* GaAl2P2Sb (space group Imm2): GW (G0W0 from r2SCAN) theoretical smallest direct gap 1.679 eV
* NbRuAl (space group P-6m2): r2SCAN theoretical band gap 0.00 eV
* NaO8 (space group F222): PBEsol lattice constant a 7.051 Å, lattice constant b 7.081 Å, lattice constant c 9.068 Å, density 2.215 g/cm³, mean distance to the nearest neighbour 1.364 Å
* MgMn3SeTe3 (space group C2): PBEsol (remark: doubtful) hole mass (harmonic mean over directions) 1.440 m_e